Computed values

cadmium tin arsenide (Ama2, orthorhombic) by TM → electronic density of states near the Fermi level (within about 0.4 eV) 0.122 states/eV per atom